First-principles data

hybrid DFT (HSE06) predicts that the (100) surface of Co3Ni (space group Pmmn) (7.9 Å film) (remark: doubtful: it includes the strain energy of another functional's geometry) has a surface energy of 1.6 J m-2. r²SCAN+SOC predicts that the (100) surface of BaAg2Sn2 (space group I4/mmm) (7.2 Å film) has a theoretical band gap of 0.0 eV. hybrid DFT (HSE06) gives MgHgI2 (space group P63/mmc) a theoretical largest energy gap near the Fermi level of 3.590 eV and a theoretical energy gap between occupied and unoccupied states of 3.590 eV. DFT (PBEsol) predicts that Pd₈Rh (space group I4/mmm, #139) has a density of states within about 0.4 eV of the Fermi energy of 1.751 states/eV per atom.